Calculated properties

According to DFT-r2SCAN, cubic ZnRh₃B [#221] has a mean atomic volume of 13.1 A^3/atom.